Calculated properties

A Hf atom (bonded to 4 N, and to O and F of the surface) of intact adsorbed Hf(NMe2)4 on fluorine-terminated m-HfO2(001) with a bridging F density of 7.6 nm⁻² (θ = 0.95 nm⁻²) was studied in PBEsol ΔSCF on r2SCAN+rVV10 geometries (remark: its lab check passed, but had no case like this; one of several forms of this termination; the surface is metastable, as it has a lower form; less sure for a transition metal in a compound), where its Hf 4f7/2 relative binding energy (substrate line set to zero) equals -0.90 eV.